DFT results

InGaZnO4 (amorphous, low density, 5.24 g/cm³), O atom (bonded to 1 In and 2 Ga at 1.84 to 2.10 Å), defect-free, quenched sample 5 / LAK on r2SCAN geometries (remark: such values missed their lab check; a learned potential made the glass) / quadrupole coupling C_Q of ¹⁷O 4.93 MHz